orthorhombic Li₇RhPbSi (Amm2, orthorhombic) by r²SCAN -> magnetization M 0.0 μ_B/atom
BHS (R3m) by r2SCAN+rVV10 -> magnetization M 0.0 μ_B/atom
monoclinic CsLiHfZrS₅ (Cm, monoclinic) by r2SCAN+rVV10 -> magnetization M 0.0 μ_B/atom
tetragonal Ca₂As (I4/mmm, tetragonal) by PBE -> magnetization M 0.0 μ_B/atom
Ti3Si (Pm-3m) by PBE -> magnetization M 0.0 μ_B/atom
strontium fluorapatite (Sr₅(PO₄)₃F) by r²SCAN -> magnetization M 0.0 μ_B/atom
CsRbCu2O2 (Amm2) by r2SCAN+rVV10 -> magnetization M 0.0 μ_B/atom
monoclinic Rh₂S₃ (P2₁/m, monoclinic) by r²SCAN -> magnetization M 0.0 μ_B/atom
Sr(PF6)F (P21/c) by r²SCAN -> magnetization M 0.0 μ_B/atom
trigonal Li₃PtH₄ (P-3m1, trigonal) by r²SCAN -> magnetization M 0.0 μ_B/atom
monoclinic La₂O(CN₂)₂ (C2/c, monoclinic) by r2SCAN+rVV10 -> magnetization M 0.0 μ_B/atom
tetragonal KBBr₄ (I4₁/a, tetragonal) by r2SCAN+rVV10 -> magnetization M 0.0 μ_B/atom
hexagonal CaGeB (P-6m2, hexagonal) by r²SCAN -> magnetization M 0.0 μ_B/atom
tetragonal Lu₂BiThO₄ (P4/mmm, tetragonal) by r2SCAN+rVV10 -> magnetization M 0.0 μ_B/atom
trigonal NiPo₂ (P-3m1, trigonal) by r2SCAN+rVV10 -> magnetization M 0.0 μ_B/atom
rhombohedral PbGeF₆ (R-3, rhombohedral) by r2SCAN+rVV10 -> magnetization M 0.0 μ_B/atom
hexagonal CaHgGa (P-6m2, hexagonal) by r²SCAN -> magnetization M 0.0 μ_B/atom
trigonal Li₆AgSi₂ (P-3m1, trigonal) by r²SCAN -> magnetization M 0.0 μ_B/atom
monoclinic BaLu₂S₄ (P2/m, monoclinic) by r²SCAN -> magnetization M 0.0 μ_B/atom
orthorhombic Bi(CO₃)F (Pnma, orthorhombic) by HSE06 -> magnetization M 0.0 μ_B/atom
MgB2O4 (Pbcn) by HSE06 -> magnetization M 0.0 μ_B/atom
tetragonal LaPS₄ (P4₂/mnm, tetragonal) by r2SCAN+rVV10 -> magnetization M 0.0 μ_B/atom
monoclinic LaTaO₄ by r²SCAN -> magnetization M 0.0 μ_B/atom
rhombohedral LiAsF₆ (R-3, rhombohedral) by r²SCAN -> magnetization M 0.0 μ_B/atom